SnGe5 in Cmc21, no. 36; HISS; computed lowest direct bandgap 0.568 eV